Boltzmann equation in the hybrid HSE06 run on Cr3BO6 (Pnma) finished: HSE06 BTE fraction of phonon thermal conductivity arising from intermode tunneling at 300 K = 1.79 %, average phonon linewidth as a percentage of frequency at 300 K from a BTE calculation at the HSE06 level = 0.56 %